Formula, Space group, Case, Functional, Remark, Direct multiphonon capture cross-section at 300 K (electron capture at charge +1) [cm²]
wurtzite GaN, P63mc, "vacancy of N, net spin 0 μB at charge +1 and 1 μB at charge 0", HISS + one-dimensional multiphonon theory with HSE06 coupling, "from an extrapolated curve; other routes probably dominate; such values missed their lab check badly, and real capture can be far faster", 8.3e-16